{"compound": "monoclinic Co-Pd-Al compound Co2Pd11Al5", "space_group": "C2/m, #12", "method": "DFT (PBE)", "formation energy [eV/atom]": -0.58}
{"compound": "tetragonal magnesium tin oxide MgSnO2", "space_group": "P4mm, #99", "method": "PBE+D3", "volume [Å³/atom]": 17.3}
{"compound": "monoclinic Mn2Ti2Sb2O11", "space_group": "C2/m, #12", "method": "r2SCAN meta-GGA", "largest spin moment on one atom [μB]": 2.820}
{"compound": "rhombohedral ZrNbCN", "space_group": "R3m, #160", "method": "DFT (PBEsol)", "lattice constant a [Å]": 3.186, "lattice constant c [Å]": 15.66, "density [g/cm³]": 7.604, "mean distance to the nearest neighbour [Å]": 2.233, "shortest distance from Zr to its first shell of neighbours [Å]": 2.271, "longest distance from Zr to its first shell of neighbours [Å]": 2.295}
{"compound": "cubic yttrium carbide Y2C3", "space_group": "I-43d, #220", "system": "-1% uniaxial strain along [111]", "method": "DFT (PBEsol)", "computed band gap [eV]": 0.00, "experiment": "unstrained Y2C3 (Pu2C3 type, I-43d): band gap 0 eV (a metal, no gap)"}
{"compound": "GeC", "space_group": "P3m1", "system": "-4.5% biaxial strain in the (0001) plane, other dimensions held", "method": "r2SCAN meta-GGA", "mean distance to the nearest neighbour [Å]": 1.909, "shortest distance from Ge to its first shell of neighbours [Å]": 1.908, "longest distance from Ge to its first shell of neighbours [Å]": 1.953}
{"compound": "cubic HfO2", "method": "r2SCAN meta-GGA", "remark": "doubtful: it includes the strain energy of another functional's geometry", "energy relative to the Pca21 structure [meV/atom]": 54.56}
{"compound": "Si", "system": "isolated sheet", "method": "r2SCAN meta-GGA", "computed band gap [eV]": 0.00}
{"compound": "GeBi2STe3", "system": "isolated sheet, +4.5% uniaxial strain in its plane, at right angles to a shortest lattice vector, other dimensions held", "method": "HSE06 hybrid DFT", "remark": "doubtful: the step to a band edge, which was taken from another method's bands, may not hold here", "computed smallest direct gap [eV]": 0.463}
{"compound": "α-AlF3", "space_group": "R-3c", "method": "GW (G0W0 from PBEsol)", "computed band gap [eV]": 12.49, "experiment": "band gap 11.0 eV (approximate value)"}
{"compound": "platinum palladium sulfide PtPdS4", "system": "isolated sheet, -3% biaxial strain in its plane", "method": "r2SCAN meta-GGA", "computed smallest direct gap [eV]": 1.470}
{"compound": "TiO2(B)", "space_group": "C2/m, #12", "system": "-1% biaxial strain in the (001) plane", "method": "GFN1-xTB (tight binding)", "energy relative to the unstrained cell [meV/atom]": 2.050, "mean in-plane stress, positive in tension [GPa]": -3.153}
{"compound": "triclinic ordered Sn0.25Ge0.25Si0.5O2", "space_group": "P1, #1", "system": "+0.5% biaxial strain in the (001) plane", "method": "PET-MAD-S 1.6 (machine-learned potential)", "volume [Å³/atom]": 15.4}
{"compound": "trigonal gallium aluminum phosphide GaAl2P3", "space_group": "P3m1, #156", "system": "on the lattice of GaAl2As3", "method": "GW (G0W0 from PBE)", "computed band gap [eV]": 2.17}
{"compound": "W4S3Se5", "space_group": "P3m1", "system": "P3m1 order with 25% unlike pairs", "method": "HSEsol", "remark": "doubtful: it includes the strain energy of another functional's geometry", "energy relative to the P3m1 order with 30% unlike pairs [meV/atom]": 2.909}
{"compound": "MnFe2", "space_group": "Cmmm", "system": "+1.5% biaxial strain in the (001) plane", "method": "DFT (PBE)", "density of states within about 0.2 eV of the Fermi level [states/eV per atom]": 1.141, "spin polarisation near the Fermi level [%]": 50.53, "largest spin moment on one atom [μB]": 2.302, "energy relative to the unstrained cell [meV/atom]": 6.051, "mean in-plane stress, positive in tension [GPa]": 5.589}